DFT results

Task: estimate the r2SCAN meta-GGA result for Ca₃YNP₂ (space group Immm).
Answer: ΔE_f -1.45 eV per atom

Q: What does SG4 give for Sr2TeSe2 (space group I4/mmm)?
A: The ΔE_f is -1.48 eV per atom.

Task: estimate the PET-OMat-S+D3(BJ) (machine-learned potential) result for Cd₅MgSe₄Te₂ (space group P3m1).
Answer: ΔE_f -0.58 eV per atom

Task: estimate the optB86b-vdW result for W₂Pt₄Ni₃ (space group C2/m) (remark: doubtful: it includes the strain energy of another functional's geometry).
Answer: ΔE_f -0.27 eV per atom

Q: What does DFT (PBEsol) give for Cr₂B₃ (space group Cmcm)?
A: The ΔE_f is -0.48 eV per atom.

Task: estimate the r2SCAN meta-GGA result for PuS (space group Pm-3m).
Answer: ΔE_f -2.03 eV per atom
Experimentally, PuS (Fm-3m) has a formation enthalpy of -105 kcal/mol (298 K).

Task: estimate the HSE06 hybrid DFT result for SrGeN2O8 (space group C2/m) (remark: doubtful: it includes the strain energy of another functional's geometry).
Answer: ΔE_f -0.80 eV per atom

Q: What does r2SCAN+rVV10 give for La₂Fe₂SiGe₃ (space group P1) (remark: doubtful: it includes the strain energy of another functional's geometry)?
A: The ΔE_f is -0.50 eV per atom.

Q: What does optB88-vdW give for Zr₃TiC₂Pb₂ (space group P3m1)?
A: The ΔE_f is -0.72 eV per atom.

Task: estimate the rev-vdW-DF2 result for Sn2Hg2SeTe3 (space group P3m1).
Answer: ΔE_f 0.00 eV per atom

Q: What does optB88-vdW give for ζ-dimanganese nitride (remark: doubtful: it includes the strain energy of another functional's geometry)?
A: The ΔE_f is -0.39 eV per atom.

Task: estimate the RPA@r2SCAN result for Sr₂ZrHfO₆ (space group C2/m).
Answer: ΔE_f -3.62 eV per atom

Q: What does RPA@r2SCAN give for mercuric sulfide (HgS) (space group P6₃/mmc)?
A: The ΔE_f is -0.03 eV per atom.
When HgS (cinnabar, P3121) is measured, the formation enthalpy is -13.9 kcal/mol (red form).

Task: estimate the rVV10 result for TaNbSe (space group I4mm).
Answer: ΔE_f -0.46 eV per atom

Task: estimate the TM result for TaAu₅ (space group P4/mmm).
Answer: ΔE_f -0.04 eV per atom

Task: estimate the r2SCAN meta-GGA result for TaNi7 (space group C2/m).
Answer: ΔE_f -0.13 eV per atom

Q: What does r2SCAN+D4 give for MgCdB4 (space group Fmmm) (remark: doubtful: it includes the strain energy of another functional's geometry)?
A: The ΔE_f is 0.16 eV per atom.

Q: What does DFT (PBEsol) give for Rh₂NiAl₄ (space group R-3m)?
A: The ΔE_f is -0.81 eV per atom.

Q: What does r2SCAN+SOC give for AgHg₂InS₄ (space group Pmn2₁) (remark: doubtful: it includes the strain energy of another functional's geometry)?
A: The ΔE_f is -0.42 eV per atom.

Task: estimate the r2SCAN meta-GGA result for Ga₂AlPTe₃ (space group Cm).
Answer: ΔE_f -0.44 eV per atom

Task: estimate the PET-OMAD-S (machine-learned potential) result for NbWSi₂C₄ (space group P3m1).
Answer: ΔE_f 0.13 eV per atom

Task: estimate the DFT (PBEsol) result for calcium hafnate (CaHfO₃) (space group R-3).
Answer: ΔE_f -3.49 eV per atom
Experiment gives CaHfO3 (Pnma) a formation enthalpy of -425.1 kcal/mol, or -3.687 eV/atom (298 K).

Q: What does r2SCAN meta-GGA give for La2Pt4InPb3 (space group P-4m2)?
A: The ΔE_f is -0.71 eV per atom.

Task: estimate the r2SCAN meta-GGA result for Ta₂OsIr₂NiZn₂ (space group C2) (remark: doubtful: it includes the strain energy of another functional's geometry).
Answer: ΔE_f -0.42 eV per atom